| Formula | Space group | System | Functional | Result |
|---|---|---|---|---|
| TiTaMnIr | - | (110) film, about 9 Å thick, with Pt for the outermost Ir | DFT-HSE06 | theoretical energy gap 0.0 eV |
| Pt2Sn | I4/mmm | (100) surface, 7.8 Å film | HSEsol | E_vac − E_F 4.9 eV |
| Zn₇S₅Te₂ | No. 8 | neutral S interstitial (Sᵢ), supercell size: 28 atoms, reference: pure elements | DFT-r2SCAN | formation energy E_f 1.9 eV |
| Ca₄Mg₆ZnIn₃ | No. 1 | - | DFT-HSE06 | volume per atom 27 Å^3/atom |